Tl2Ag2SnTe4 (Fmm2) was studied in r²SCAN+rVV10, where its CBM effective mass equals 0.24 m_0.
C10H8I3N2Sb (P-1) was studied in r²SCAN+rVV10, where its closest H–C contact distance equals 1.08 angstrom, its closest N–C contact distance equals 1.34 angstrom, its shortest C–C distance equals 1.38 angstrom, its closest N–Sb contact distance equals 2.44 angstrom, its closest Sb–I contact distance equals 2.81 angstrom and its closest H–I contact distance equals 2.93 angstrom.